Computed values

* HoScS2 (R-3m): PBE bulk modulus 99 GPa
* lanthanum oxytelluride (La₂O₂Te) (P3̄m1): r²SCAN+rVV10 E_form -3.23 eV per atom
* GdCrBeB₆ (Imm2): PBE V/N 9.0 A^3/atom
* Ca₃Ni₁₃B₂ (P6/mmm): PBE crystallographic density D_x 6.40 g/cm^3, ΔE vs. competing phases 4 meV atom⁻¹, E_coh 4.69 eV per atom, N(E_F) 0.74 per eV per atom
* CaMn₂Al₂ (I4/mmm): r2SCAN crystallographic density D_x 3.38 g/cm^3, E_coh 3.20 eV per atom, N(E_F) 0.444 per eV per atom
* BaCaCu8 (P6/mmm): r2SCAN E_form 0.00 eV per atom
* Li2CoSiO4 (I-4): r²SCAN+U V/N 10.3 A^3/atom
* CsAg₂P (I4₁/amd): HSE06 E_form -0.23 eV per atom
* Sm5CuBi3 (P63/mcm): r2SCAN E_form -0.82 eV per atom
* Cs2ReSe4 (Pnma): r²SCAN+rVV10 modulus of elasticity in shear 8 GPa, tensile modulus 22 GPa
* Sc₂Tc₃Si (P6₃/mmc): r2SCAN crystallographic density D_x 6.98 g/cm^3, ΔE vs. competing phases 24 meV atom⁻¹, E_coh 5.77 eV per atom, N(E_F) 0.60 per eV per atom
* KNa₃FeO₃ (Cmc2₁): r2SCAN net magnetic moment μ 0.00 μB per atom
* CsAgCl₄ (C2/c): r²SCAN+rVV10 crystallographic density D_x 3.62 g/cm^3, E_coh 2.69 eV per atom
* NaCuBe2As2 (P4/nmm): HSEsol computed E_g^dir 1.72 eV, crystallographic density D_x 4.58 g/cm^3, ΔE vs. competing phases 22 meV atom⁻¹
* Tb₃Ni₂Sb₂As (R3m): r2SCAN crystallographic density D_x 8.62 g/cm^3, ΔE vs. competing phases 109 meV atom⁻¹, N(E_F) 0.22 per eV per atom
* Ba2LuRuO6 (Fm-3m): HSE06 E_form -2.56 eV per atom
* CsAgF₆ (R3̄): HSE06 computed E_g^dir 3.78 eV
* NaPdF₃ (Pnma): HSE06 computed bandgap energy 3.84 eV
* cesium hexachlororhenate (Cs₂ReCl₆) (Fm3̄m): r²SCAN+rVV10 maximum magnetic moment on an individual atom 1.83 μ_B, magnetisation μ_0M 0.00 T, magnetic energy difference ΔE = E_other − E_FM (lowest-energy other order) -8 meV per magnetic atom
* CdBeTe₂ (I4̄2d): r2SCAN modulus of elasticity in shear 24 GPa, tensile modulus 63 GPa
* Cu₂WO₄ (Fd3̄m): PBE net magnetic moment μ 0.00 μB per atom
* CaGd₂O₄ (Fd3̄m): r2SCAN maximum magnetic moment on an individual atom 6.86 μ_B, magnetisation μ_0M 0.00 T, magnetic energy difference ΔE = E_other − E_FM (lowest-energy other order) -4 meV per magnetic atom
* Zr₃Cu₄Si₄ (Immm): PBE E_form -0.59 eV per atom
* strontium peroxide (SrO₂) (I4/mmm): G0W0 with the Bethe-Salpeter equation (from r²SCAN) computed E_g^opt (G0W0+BSE) 4.80 eV, energy of the lowest-lying direct excitonic state at the G₀W₀+BSE level 4.80 eV, lowest singlet exciton binding energy based on G0W0 quasiparticle energies 1.12 eV